Relaxed structures from a DFT study of interstitial H in amorphous In-Sn-Zn oxide (In:Sn:Zn = 1:1:1)

They can include metastable forms and reference structures, such as a clean host or a free molecule. Learned potentials proposed many of the starting structures, and made any amorphous part.

A periodic cell (HIn20O90Sn20Zn20, charge +1), relaxed in r2SCAN:
151
Lattice="12.3666 0 0 0 12.3666 0 0 0 12.3666" pbc="T T T"
O 3.136 5.245 0.147
O 5.596 9.984 0.085
O 1.984 10.931 0.144
O 2.69 2.117 0.175
O 0.543 4.105 0.368
Zn 0.852 9.238 0.385
In 4.343 3.466 0.518
O 9.686 0.148 0.608
O 5.897 4.846 0.558
O 4.301 7.777 0.572
O 8.894 9.197 0.666
Zn 9.133 5.189 0.948
O 11.575 10.06 0.88
O 10.817 6.583 1.14
O 0.531 0.744 1.248
Sn 7.937 1.058 1.213
Zn 7.274 9.997 1.216
Sn 2.707 6.766 1.395
O 4.12 11.803 1.385
O 6.028 2.045 1.518
O 10.356 3.857 1.553
Zn 6.103 6.72 1.719
Sn 1.492 2.508 1.765
O 2.23 8.691 1.925
In 4.402 9.518 1.925
Sn 2.146 11.872 1.989
Sn 11.966 5.156 2.054
O 7.182 11.788 2.12
In 11.308 11.906 2.128
Zn 6.676 3.819 2.193
O 7.72 5.479 2.219
In 10.32 8.705 2.167
O 3.172 3.546 2.306
Zn 5.322 0.472 2.443
O 6.303 8.75 2.504
O 1.438 5.817 2.664
O 4.132 6.411 2.844
O 8.435 1.83 2.975
O 0.16 3.365 3.013
O 2.428 1.155 3.113
O 0.72 10.981 3.062
O 10.103 10.612 3.214
In 10.337 2.773 3.284
O 8.856 7.903 3.535
O 12.026 8.314 3.485
O 3.261 10.467 3.477
Zn 8.979 6.006 3.616
O 11.053 0.878 3.737
Sn 1.492 9.216 3.742
O 5.445 3.9 3.757
Sn 3.388 4.787 3.815
O 10.925 5.467 3.809
In 7.973 12.317 4.204
O 5.755 0.307 4.355
Sn 7.203 8.704 4.412
O 6.33 6.888 4.61
Zn 11.165 10.025 4.729
Zn 5.337 2.143 4.87
Zn 11.18 7.118 4.879
O 2.426 7.82 4.938
Zn 4.529 11.113 4.933
Zn 2.153 1.624 4.958
O 2.032 3.821 5.012
O 8.35 4.807 4.97
Zn 0.134 4.345 5.054
O 5.37 9.382 5.077
O 8.055 10.413 5.057
Sn 6.355 5.012 5.271
O 10.926 3.049 5.363
In 4.421 7.563 5.356
O 4.266 5.43 5.562
O 0.698 9.713 5.587
Sn 10.939 0.914 5.734
O 8.872 1.069 5.73
O 10.406 8.571 5.822
O 3.772 2.066 6.011
O 0.663 0.927 6.077
O 6.387 3.186 6.116
O 12.315 6.043 6.111
O 10.795 11.31 6.274
O 3.326 11.703 6.315
In 9.513 4.087 6.468
In 1.232 7.808 6.66
O 7.63 8.394 6.714
In 1.361 11.301 6.715
Sn 9.142 9.765 6.755
In 2.761 3.72 7.06
O 6.705 5.585 7.289
O 2.204 5.869 7.518
O 0.602 3.666 7.569
O 4.681 7.705 7.609
In 4.234 0.661 7.659
Zn 8.511 1.14 7.672
O 10.729 1.265 7.784
O 8.321 11.337 7.789
O 8.409 3.167 7.944
O 2.298 9.466 7.862
Sn 6.359 3.673 8.037
O 10.384 5.066 8.089
Sn 12.358 5.496 8.165
Sn 6.722 7.433 8.196
In 0.417 1.723 8.309
O 4.439 4.324 8.264
O 5.331 11.288 8.287
O 2.649 1.896 8.392
O 0.178 7.476 8.406
Zn 4.251 9.704 8.399
O 5.849 1.767 8.515
O 10.218 9.632 8.484
In 10.733 11.617 8.536
O 0.529 11.896 8.531
Sn 3.783 6.141 8.723
H 1.751 9.582 8.664
Sn 7.071 11.185 9.401
O 8.034 6.747 9.506
Zn 11.571 8.701 9.455
O 6.41 9.065 9.528
O 8.131 0.74 9.606
In 9.297 4.216 9.69
O 7.038 3.818 9.985
O 5.33 6.606 9.986
O 2.309 4.026 10.057
O 2.558 6.779 10.102
O 2.963 0.076 10.336
O 12.132 5.382 10.323
O 3.799 9.46 10.41
O 0.652 9.697 10.44
O 0.722 1.669 10.463
Sn 6.521 1.759 10.49
Sn 2.775 2.119 10.466
O 10.444 2.723 10.461
Zn 2.078 8.502 10.608
O 11.031 11.947 10.609
O 8.364 10.374 10.698
In 0.901 11.812 10.743
In 8.467 8.268 10.92
O 6.006 12.208 10.896
Zn 9.648 1.085 11.016
O 4.74 2.535 11.003
O 10.526 8.286 11.011
In 6.852 5.519 11.184
Sn 5.274 8.345 11.24
Sn 1.59 5.396 11.274
Zn 11.993 3.072 11.386
O 9.082 5.419 11.429
Zn 10.962 6.501 11.532
In 4.174 11.393 11.617
O 7.951 2.063 11.9
In 10.095 10.546 11.869
O 6.885 7.435 12.101
O 1.22 7.227 12.309

A periodic cell (HIn20O90Sn20Zn20, charge +1), relaxed in HSE06:
151
Lattice="12.3666 0 0 0 12.3666 0 0 0 12.3666" pbc="T T T"
O 5.559 9.961 0.101
O 2.682 2.145 0.191
O 3.111 5.266 0.164
O 1.956 10.933 0.157
O 0.525 4.106 0.357
In 4.316 3.511 0.479
O 5.896 4.848 0.51
Zn 0.847 9.246 0.458
O 9.695 0.14 0.603
O 4.343 7.727 0.64
O 8.882 9.216 0.662
Zn 9.142 5.177 0.909
O 11.547 10.062 0.887
O 10.783 6.563 1.093
Sn 7.961 1.063 1.221
Zn 7.259 10.019 1.208
O 0.54 0.774 1.275
Sn 2.689 6.754 1.438
O 4.108 11.817 1.378
O 6.086 2.06 1.547
O 10.333 3.845 1.581
Zn 6.232 6.812 1.637
Sn 1.504 2.533 1.786
In 4.391 9.504 1.94
Sn 11.923 5.16 2.019
O 2.24 8.685 1.952
Sn 2.148 11.9 1.978
O 7.185 11.799 2.096
In 11.318 11.918 2.128
Zn 6.633 3.87 2.163
O 7.725 5.498 2.181
In 10.283 8.754 2.185
O 3.181 3.583 2.301
Zn 5.346 0.475 2.425
O 6.304 8.764 2.509
O 1.327 5.865 2.599
O 8.524 1.743 2.982
O 0.165 3.391 3.005
O 4.016 6.42 2.965
O 0.739 10.986 3.033
O 2.434 1.172 3.113
O 10.088 10.663 3.22
In 10.382 2.742 3.286
O 8.832 7.91 3.516
O 12.005 8.379 3.486
O 3.267 10.471 3.47
Zn 8.974 6.003 3.601
O 11.14 0.879 3.756
O 5.473 3.91 3.789
O 10.918 5.498 3.787
Sn 1.49 9.241 3.751
Sn 3.476 4.721 3.869
In 8.008 12.289 4.19
O 5.784 0.301 4.346
Sn 7.196 8.697 4.419
O 6.341 6.882 4.613
Zn 11.156 10.037 4.737
Zn 5.387 2.119 4.913
Zn 11.197 7.139 4.871
Zn 4.54 11.102 4.933
Zn 2.181 1.594 4.98
O 2.061 3.834 5.021
Zn 0.153 4.384 4.991
O 8.359 4.845 5.006
O 2.414 7.871 4.966
O 5.359 9.353 5.06
O 8.043 10.399 5.051
Sn 6.38 5.028 5.313
In 4.405 7.534 5.282
O 10.929 3.053 5.358
O 4.311 5.424 5.601
O 0.699 9.736 5.59
Sn 10.955 0.916 5.739
O 8.895 1.047 5.72
O 10.367 8.582 5.803
O 3.792 2.088 6.027
O 0.673 0.922 6.095
O 6.408 3.203 6.138
O 12.322 6.043 6.104
O 10.777 11.321 6.274
O 3.319 11.752 6.283
In 9.522 4.074 6.469
In 1.246 7.813 6.673
O 7.619 8.403 6.723
In 1.385 11.297 6.72
Sn 9.126 9.771 6.753
In 2.761 3.719 7.083
O 6.701 5.587 7.325
O 2.211 5.872 7.513
O 0.632 3.666 7.614
O 4.684 7.692 7.605
In 4.233 0.665 7.661
Zn 8.511 1.12 7.657
O 10.75 1.255 7.784
O 8.274 11.317 7.773
O 8.41 3.163 7.941
O 2.299 9.474 7.874
Sn 6.352 3.673 8.053
O 10.4 5.025 8.095
Sn 12.36 5.495 8.152
Sn 6.702 7.454 8.191
In 0.438 1.712 8.303
O 4.433 4.332 8.283
O 5.303 11.293 8.292
O 2.663 1.882 8.412
O 0.155 7.468 8.373
Zn 4.252 9.683 8.441
O 5.832 1.776 8.521
O 10.21 9.651 8.464
In 10.767 11.611 8.515
O 0.543 11.895 8.515
Sn 3.79 6.154 8.706
H 1.753 9.585 8.676
Zn 11.564 8.707 9.436
Sn 7.049 11.18 9.388
O 7.999 6.793 9.508
O 6.361 9.075 9.529
O 8.103 0.726 9.586
In 9.313 4.149 9.682
O 7.03 3.798 9.983
O 5.307 6.611 10.007
O 2.291 3.983 10.119
O 2.548 6.744 10.079
O 12.151 5.414 10.306
O 2.955 0.061 10.374
O 0.669 9.695 10.374
O 0.728 1.62 10.452
Sn 6.506 1.735 10.486
Sn 2.768 2.09 10.487
O 10.451 2.696 10.493
O 3.778 9.428 10.453
Zn 2.053 8.458 10.649
O 11.028 11.914 10.59
O 8.345 10.381 10.687
In 0.905 11.773 10.72
In 8.452 8.3 10.897
O 5.986 12.188 10.875
Zn 9.634 1.053 11
O 4.732 2.493 11.024
O 10.499 8.294 10.986
In 6.861 5.525 11.14
Sn 1.583 5.396 11.278
Sn 5.247 8.321 11.262
Zn 12.028 3.016 11.387
O 9.063 5.38 11.38
Zn 10.931 6.501 11.489
In 4.172 11.378 11.627
O 7.937 2.007 11.885
In 10.085 10.546 11.863
O 6.893 7.441 12.077
O 1.273 7.274 12.287

A periodic cell (HIn20O90Sn20Zn20, charge -1), relaxed in r2SCAN:
151
Lattice="12.3666 0 0 0 12.3666 0 0 0 12.3666" pbc="T T T"
O 2.775 1.963 0.136
Zn 0.791 9.597 0.109
O 5.559 9.959 0.107
O 1.981 11.087 0.114
O 0.659 3.726 0.222
O 3.191 5.184 0.205
O 9.633 0.181 0.627
In 4.424 3.257 0.63
O 0.753 6.288 0.594
O 4.19 7.777 0.572
O 5.935 4.652 0.74
O 8.841 9.216 0.737
O 11.453 10.166 0.885
Zn 9.237 5.493 0.975
O 0.494 0.713 1.245
Sn 7.902 1.113 1.215
Zn 7.184 9.948 1.241
O 4.106 11.699 1.428
O 5.952 1.845 1.499
O 10.504 4.156 1.486
Sn 2.735 6.673 1.481
O 10.692 6.88 1.459
Sn 1.459 2.47 1.667
Zn 6.08 6.651 1.894
In 4.311 9.463 1.928
O 2.191 8.577 1.979
Sn 2.124 11.858 2.029
Sn 12.087 5.308 2.136
In 11.26 11.953 2.111
O 7.313 11.797 2.198
O 3.154 3.452 2.297
Zn 6.926 3.771 2.283
O 7.762 5.612 2.256
In 10.188 8.835 2.333
Zn 5.357 0.303 2.507
O 6.218 8.797 2.605
O 8.383 2.398 2.662
O 4.246 6.304 2.811
O 0.179 3.403 2.951
O 1.626 5.763 2.974
O 0.667 10.945 3.048
O 2.377 1.132 3.107
In 10.368 2.977 3.197
O 10.017 10.753 3.361
O 3.211 10.433 3.52
O 10.803 0.971 3.635
O 11.966 8.397 3.587
O 5.515 3.813 3.723
Zn 9.032 6.077 3.662
O 8.766 7.962 3.67
Sn 3.35 4.718 3.785
Sn 1.487 9.191 3.783
O 10.993 5.493 3.889
In 8.219 12.065 4.167
O 5.789 0.18 4.389
Sn 7.071 8.647 4.531
O 6.227 6.825 4.666
Zn 5.433 2.046 4.831
Zn 11.211 10.035 4.843
O 8.386 4.79 4.938
Zn 2.191 1.53 4.982
O 2.028 3.712 5.002
Zn 11.239 7.129 4.983
O 2.421 7.786 4.984
Zn 4.529 11.049 4.979
Zn 0.179 4.316 5.18
Sn 6.372 4.928 5.236
O 7.953 10.319 5.172
O 10.915 3.072 5.33
O 5.264 9.289 5.256
O 8.83 1.037 5.645
O 4.221 5.279 5.551
In 4.355 7.436 5.572
O 0.717 9.708 5.649
Sn 10.922 0.947 5.665
O 10.405 8.562 5.895
O 0.629 0.881 6.015
O 3.847 2.039 5.959
O 6.434 3.122 6.103
O 0.037 6.088 6.173
O 10.705 11.35 6.245
O 3.29 11.771 6.275
In 9.521 4.097 6.489
In 1.324 7.829 6.781
O 7.587 8.318 6.755
Sn 9.087 9.7 6.81
In 1.484 11.12 6.923
In 2.884 3.761 6.957
O 6.797 5.53 7.231
O 0.635 3.681 7.429
In 4.274 0.667 7.625
Zn 8.474 1.138 7.626
O 10.706 1.316 7.713
O 2.21 5.838 7.671
O 4.636 7.475 7.732
O 8.28 11.302 7.789
O 2.396 9.342 7.92
O 8.434 3.161 7.952
Sn 6.409 3.664 8.021
In 0.472 1.748 8.128
O 10.406 5.129 8.069
O 4.515 4.327 8.21
Sn 0.048 5.476 8.204
Sn 6.647 7.34 8.218
O 5.332 11.277 8.249
O 2.711 1.963 8.341
Zn 4.306 9.634 8.403
O 5.891 1.748 8.481
O 0.209 7.48 8.524
O 10.225 9.69 8.485
In 10.695 11.684 8.493
O 0.487 11.989 8.491
Sn 3.639 5.905 9.082
O 8.049 6.726 9.443
Sn 7.039 11.096 9.406
Zn 11.523 8.739 9.457
O 6.225 9.003 9.463
O 8.124 0.674 9.583
In 9.229 4.503 9.719
Zn 1.966 8.742 9.854
O 7.035 3.84 9.976
O 2.648 4.163 10.064
O 5.26 6.492 10.145
O 12.298 5.065 10.214
O 2.98 0.104 10.259
O 0.767 1.787 10.308
Sn 6.536 1.718 10.444
Sn 2.849 2.145 10.418
O 10.256 2.873 10.431
O 2.425 6.878 10.368
O 3.755 9.51 10.441
O 0.526 9.932 10.369
O 10.924 12.051 10.582
O 8.27 10.147 10.676
In 0.864 11.982 10.656
O 5.987 12.168 10.878
Zn 9.597 1.179 10.963
O 4.797 2.544 10.985
In 8.521 7.967 11.113
O 10.532 8.373 11.069
Zn 11.898 3.146 11.175
Sn 5.184 8.326 11.256
Sn 1.574 5.22 11.388
In 6.687 5.39 11.358
O 8.821 5.587 11.513
In 4.128 11.387 11.609
In 9.963 10.585 11.821
O 7.907 2.055 11.869
H 0.891 8.144 11.889
O 6.766 7.398 12.165
Zn 11.692 7.52 12.29

A periodic cell (HIn20O90Sn20Zn20, charge -1), relaxed in HSE06:
151
Lattice="12.3666 0 0 0 12.3666 0 0 0 12.3666" pbc="T T T"
O 2.784 1.976 0.137
Zn 0.762 9.634 0.104
O 5.542 9.95 0.112
O 1.975 11.104 0.119
O 0.679 3.69 0.191
O 3.168 5.195 0.224
O 9.649 0.193 0.617
In 4.425 3.262 0.616
O 5.941 4.649 0.65
O 0.733 6.26 0.61
O 4.26 7.732 0.629
O 8.829 9.254 0.73
Zn 9.243 5.478 0.947
O 11.425 10.182 0.886
Sn 7.94 1.143 1.213
O 0.504 0.729 1.27
Zn 7.179 9.983 1.266
O 4.101 11.707 1.427
O 5.986 1.891 1.513
O 10.536 4.186 1.504
Sn 2.727 6.67 1.494
O 10.672 6.903 1.483
Sn 1.469 2.483 1.663
Zn 5.979 6.443 1.731
In 4.31 9.471 1.941
O 2.236 8.562 2.006
Sn 2.126 11.874 2.023
In 11.269 11.957 2.113
Sn 12.077 5.347 2.175
O 7.746 5.583 2.217
O 7.345 11.861 2.199
O 3.163 3.458 2.294
Zn 6.922 3.747 2.286
In 10.154 8.853 2.343
Zn 5.379 0.319 2.483
O 8.439 2.423 2.632
O 6.2 9.049 2.703
O 4.242 6.257 2.795
O 0.202 3.435 2.938
O 1.627 5.776 2.987
O 0.683 10.936 3.019
O 2.381 1.141 3.1
In 10.415 2.972 3.179
O 10.014 10.772 3.355
O 3.202 10.438 3.526
O 10.864 0.987 3.634
Zn 8.986 6.097 3.635
O 8.715 7.982 3.649
O 11.976 8.421 3.583
O 5.524 3.833 3.733
Sn 3.343 4.714 3.788
Sn 1.495 9.2 3.787
O 10.973 5.521 3.897
In 8.195 12.043 4.178
O 5.783 0.188 4.377
Sn 7.037 8.671 4.537
O 6.2 6.856 4.692
Zn 5.433 2.055 4.845
Zn 11.212 10.041 4.843
Zn 2.188 1.534 4.977
O 2.037 3.723 5.012
O 8.361 4.852 4.966
Zn 11.256 7.144 4.983
O 2.427 7.804 5.004
Zn 4.526 11.043 4.982
Zn 0.181 4.308 5.212
Sn 6.354 4.958 5.244
O 7.956 10.311 5.188
O 10.893 3.084 5.325
O 5.259 9.293 5.349
O 4.212 5.291 5.541
O 8.84 1.018 5.62
In 4.348 7.445 5.611
Sn 10.924 0.95 5.655
O 0.728 9.704 5.653
O 10.377 8.57 5.864
O 0.619 0.913 6.011
O 3.842 2.042 5.969
O 6.424 3.154 6.104
O 0.041 6.087 6.186
O 10.714 11.363 6.231
O 3.289 11.778 6.29
In 9.511 4.129 6.473
In 1.33 7.814 6.791
O 7.595 8.319 6.786
Sn 9.084 9.689 6.811
In 1.515 11.081 6.934
In 2.894 3.762 6.962
O 6.771 5.54 7.245
O 0.645 3.678 7.437
In 4.273 0.673 7.625
Zn 8.497 1.14 7.612
O 10.717 1.296 7.702
O 2.212 5.825 7.695
O 4.63 7.457 7.76
O 8.287 11.277 7.793
O 8.435 3.171 7.925
O 2.403 9.321 7.927
Sn 6.406 3.669 8.016
In 0.492 1.733 8.1
O 10.411 5.108 8.076
O 4.511 4.332 8.217
Sn 0.053 5.466 8.209
Sn 6.629 7.353 8.217
O 5.328 11.287 8.257
O 2.723 1.96 8.353
Zn 4.317 9.629 8.428
O 10.256 9.683 8.449
O 5.877 1.762 8.473
O 0.203 7.464 8.517
In 10.72 11.667 8.464
O 0.505 11.973 8.464
Sn 3.624 5.882 9.114
Sn 7.035 11.097 9.391
O 7.965 6.732 9.492
Zn 11.517 8.724 9.464
O 6.207 9.007 9.473
O 8.097 0.668 9.554
In 9.255 4.426 9.713
Zn 1.97 8.718 9.862
O 7.038 3.812 9.956
O 2.665 4.15 10.103
O 12.32 5.033 10.199
O 5.211 6.492 10.187
O 2.982 0.097 10.278
O 0.783 1.751 10.278
Sn 6.521 1.697 10.426
Sn 2.85 2.131 10.425
O 10.271 2.825 10.435
O 2.395 6.849 10.38
O 0.536 9.918 10.368
O 3.75 9.484 10.472
O 8.28 10.158 10.647
In 0.88 11.96 10.619
O 10.924 12.018 10.552
Zn 9.584 1.14 10.936
O 5.979 12.152 10.86
O 4.795 2.509 10.989
Zn 11.928 3.107 11.143
In 8.506 8.013 11.096
O 10.516 8.364 11.07
In 6.733 5.411 11.274
Sn 5.184 8.316 11.278
Sn 1.563 5.199 11.406
O 8.848 5.529 11.475
In 4.13 11.375 11.613
O 7.892 2.006 11.842
In 9.953 10.599 11.822
H 0.887 8.143 11.964
O 6.786 7.393 12.146
Zn 11.67 7.524 12.313

A periodic cell (HIn20O90Sn20Zn20, charge -1), relaxed in r2SCAN:
151
Lattice="12.3666 0 0 0 12.3666 0 0 0 12.3666" pbc="T T T"
O 0.982 7.142 0.026
O 2.567 2.255 0.104
O 5.553 9.996 0.08
O 1.985 11.02 0.142
O 3.083 5.329 0.181
Zn 0.868 9.357 0.235
O 0.471 4.211 0.363
In 4.263 3.505 0.488
O 5.805 4.854 0.632
O 4.234 7.807 0.582
O 8.923 9.147 0.692
O 9.754 0.113 0.794
O 11.538 10.081 0.956
Zn 9.097 5.329 1.108
Zn 7.242 9.923 1.142
O 0.546 0.757 1.238
Sn 7.998 1.055 1.201
O 10.734 6.705 1.397
Sn 2.646 6.812 1.442
O 4.132 11.865 1.351
O 6.126 2.029 1.519
O 10.284 3.953 1.69
Sn 1.452 2.527 1.776
Zn 6.043 6.729 1.752
O 2.145 8.734 1.887
In 4.389 9.539 1.884
O 7.232 11.737 2.049
Sn 2.174 11.902 1.989
Sn 11.944 5.166 2.121
Zn 6.658 3.829 2.169
In 11.352 11.93 2.192
O 3.148 3.549 2.277
O 7.625 5.527 2.348
In 10.274 8.821 2.297
Zn 5.423 0.419 2.416
O 6.269 8.765 2.534
O 1.393 5.867 2.699
O 4.115 6.406 2.827
O 8.518 1.735 2.989
O 0.137 3.372 3.018
O 2.418 1.165 3.126
O 0.757 11.036 3.11
In 10.321 2.791 3.378
O 3.291 10.474 3.443
O 10.04 10.752 3.366
O 8.819 7.925 3.584
O 12 8.434 3.566
O 5.444 3.868 3.739
Zn 8.994 6.032 3.705
O 11.17 0.921 3.783
Sn 3.429 4.767 3.795
Sn 1.513 9.256 3.757
O 10.955 5.481 3.914
In 8.222 12.144 4.088
O 5.806 0.234 4.319
Sn 7.143 8.676 4.458
O 6.3 6.859 4.651
Zn 5.425 2.073 4.814
Zn 11.216 10.035 4.838
Zn 11.251 7.133 4.932
O 2.462 7.836 4.899
Zn 4.587 11.095 4.922
Zn 2.3 1.182 5.048
O 2.051 3.911 4.959
O 8.396 4.734 4.972
Zn 0.162 4.323 5.122
O 7.997 10.358 5.123
O 5.326 9.341 5.17
Sn 6.393 4.962 5.258
O 10.938 3.042 5.432
In 4.41 7.499 5.484
O 4.294 5.369 5.555
O 0.748 9.739 5.628
O 8.926 0.968 5.682
Sn 10.985 0.88 5.773
O 3.824 2.062 5.933
O 10.406 8.552 5.856
O 6.398 3.14 6.087
O 0.114 6.137 6.085
O 3.241 11.855 6.136
O 0.693 0.808 6.155
O 10.774 11.279 6.342
In 9.511 4.063 6.57
In 1.359 7.878 6.702
O 7.625 8.33 6.739
Sn 9.122 9.709 6.795
In 2.857 3.744 6.908
In 1.473 11.142 6.955
O 6.833 5.53 7.257
O 0.668 3.662 7.418
In 4.278 0.682 7.588
Zn 8.46 1.107 7.59
O 2.248 5.851 7.579
O 4.686 7.522 7.659
O 10.757 1.253 7.811
O 8.315 11.28 7.808
O 8.405 3.066 7.929
O 2.453 9.394 7.85
Sn 6.448 3.636 8.027
O 10.486 5.243 7.968
O 4.517 4.295 8.137
Sn 0.14 5.522 8.075
In 0.466 1.733 8.213
Sn 6.696 7.348 8.204
O 5.329 11.289 8.172
O 2.697 1.939 8.347
Zn 4.373 9.612 8.35
O 5.84 1.736 8.487
O 0.281 7.537 8.459
O 10.211 9.603 8.523
In 10.711 11.6 8.576
O 0.513 11.888 8.626
Sn 3.723 5.929 8.937
O 6.28 9.035 9.416
Sn 7.029 11.13 9.385
O 8.104 0.708 9.537
O 8.02 6.715 9.53
Zn 11.467 8.599 9.555
Zn 2.005 8.784 9.73
In 9.755 5.129 9.922
O 6.843 3.766 10.004
O 2.691 4.234 10.089
O 12.358 5.11 10.101
O 5.295 6.546 10.057
O 2.56 6.965 10.179
O 2.876 0.138 10.351
O 0.732 1.855 10.358
Sn 2.796 2.186 10.402
O 10.337 3.171 10.416
O 3.798 9.55 10.387
Sn 6.519 1.752 10.455
O 10.456 7.144 10.52
Zn 9.62 1.453 10.637
O 0.565 9.694 10.605
O 10.941 12.219 10.605
O 8.217 10.276 10.764
In 0.833 11.898 10.781
O 5.956 12.193 10.815
H 10.562 9.32 10.993
O 4.719 2.4 11.096
In 8.613 8.154 11.063
Zn 12 3.255 11.222
In 6.738 5.448 11.224
Sn 5.202 8.353 11.217
Sn 1.597 5.486 11.253
In 4.131 11.414 11.57
O 8.733 5.426 11.685
O 8.01 1.951 11.838
In 9.99 10.778 11.914
Zn 11.455 7.146 12.069
O 6.816 7.478 12.084

A periodic cell (HIn20O90Sn20Zn20, charge -1), relaxed in HSE06:
151
Lattice="12.3666 0 0 0 12.3666 0 0 0 12.3666" pbc="T T T"
O 0.043 4.885 0.085
O 1.083 7.384 0.069
Zn 0.935 9.42 0.148
O 2.967 5.357 0.17
O 5.543 10.054 0.158
In 4.115 3.607 0.396
O 4.235 7.737 0.502
O 2.588 10.428 0.534
O 5.752 4.819 0.611
O 8.961 9.165 0.681
O 9.838 0.06 0.878
O 11.627 10.06 0.927
Zn 9.101 5.279 1.049
O 0.783 0.44 1.144
O 3.917 0.355 1.061
Zn 7.259 9.885 1.176
Sn 8.065 0.972 1.257
O 10.684 6.684 1.481
Sn 2.644 6.805 1.452
O 6.311 1.956 1.626
O 10.26 3.94 1.734
Sn 1.614 2.225 1.822
Zn 6.046 6.622 1.866
In 4.436 9.355 1.866
Zn 6.629 3.767 2.138
Sn 11.947 5.127 2.116
Sn 2.423 11.744 2.052
O 7.217 11.689 2.092
In 11.518 11.776 2.232
O 3.259 3.345 2.275
O 7.633 5.439 2.319
In 10.29 8.733 2.27
Zn 5.357 0.338 2.361
O 2.524 8.544 2.395
O 6.334 8.613 2.51
O 0.176 3.227 2.68
O 1.421 5.773 2.669
O 4.149 6.246 2.743
O 8.662 1.599 3.036
O 3.984 10.933 3.102
O 1.02 10.845 3.182
O 2.318 1.015 3.254
In 10.452 2.648 3.287
O 10.237 10.572 3.339
O 8.848 7.834 3.615
O 11.968 8.219 3.569
Sn 3.448 4.676 3.738
Zn 9.009 5.921 3.665
O 11.323 0.817 3.778
O 5.466 3.857 3.769
Sn 1.355 9.02 3.884
O 11.037 5.359 3.954
In 7.993 12.229 4.197
O 5.869 0.306 4.368
Sn 7.172 8.621 4.438
O 6.282 6.822 4.655
Zn 5.412 2.112 4.83
O 2.022 3.886 4.88
Zn 11.15 9.967 4.912
O 8.374 4.766 5.042
Zn 11.153 7.064 4.999
Zn 4.679 11.107 4.951
Zn 2.288 1.157 5.128
O 2.494 7.884 5.09
O 5.341 9.303 5.1
O 8.039 10.329 5.053
Zn 0.154 4.357 5.154
Sn 6.381 4.951 5.299
O 10.939 2.969 5.369
O 4.251 5.34 5.517
In 4.439 7.474 5.52
Sn 10.95 0.833 5.743
O 8.902 0.977 5.713
O 0.662 9.679 5.705
O 10.331 8.503 5.907
O 3.8 2.088 5.961
O 6.373 3.15 6.144
O 0.14 6.189 6.086
O 3.24 11.842 6.124
O 0.656 0.775 6.16
O 10.713 11.272 6.347
In 9.513 3.969 6.54
O 7.561 8.346 6.729
In 2.865 3.821 6.841
In 1.399 7.906 6.848
Sn 9.064 9.693 6.81
In 1.448 11.15 6.936
O 0.692 3.687 7.314
O 6.758 5.551 7.299
In 4.271 0.715 7.577
Zn 8.435 1.162 7.606
O 2.243 5.886 7.592
O 4.672 7.55 7.662
O 10.717 1.275 7.762
O 8.293 11.272 7.809
O 10.48 5.202 7.904
O 2.446 9.483 7.896
O 8.364 3.124 7.961
Sn 0.117 5.539 8.009
In 0.43 1.769 8.117
Sn 6.405 3.66 8.079
O 4.478 4.325 8.113
O 5.347 11.339 8.114
Sn 6.673 7.371 8.223
Zn 4.395 9.665 8.349
O 2.665 1.89 8.385
O 0.231 7.542 8.489
O 10.183 9.61 8.514
In 10.632 11.614 8.54
O 5.749 1.796 8.55
O 0.431 11.928 8.558
Sn 3.718 5.951 8.946
O 6.282 9.079 9.391
Sn 7.013 11.163 9.386
O 8.009 0.742 9.498
O 8.084 6.798 9.472
Zn 11.431 8.602 9.569
Zn 2.067 8.952 9.805
In 9.688 5.221 9.851
O 0.07 5.133 9.954
O 5.312 6.586 10.023
O 6.724 3.765 10.071
O 2.721 4.333 10.093
O 2.569 7.071 10.137
O 0.605 1.976 10.233
Sn 2.668 2.247 10.398
O 10.248 3.281 10.405
O 3.868 9.643 10.368
Sn 6.425 1.751 10.508
O 2.634 0.205 10.642
Zn 9.536 1.553 10.574
O 10.494 7.142 10.603
O 0.616 9.911 10.611
O 10.835 12.28 10.561
In 0.633 12.057 10.675
O 8.211 10.322 10.767
O 5.859 12.194 10.754
H 10.569 9.392 10.951
Zn 11.966 3.447 11.099
In 8.651 8.196 11.055
O 4.576 2.35 11.163
Sn 1.578 5.643 11.183
Sn 5.223 8.436 11.222
In 6.69 5.493 11.255
O 8.679 5.447 11.643
In 4.092 11.494 11.675
O 7.973 1.797 11.845
In 10.003 10.796 11.942
O 6.84 7.548 12.002
Zn 11.523 6.847 12.136
O 2.143 2.731 12.334
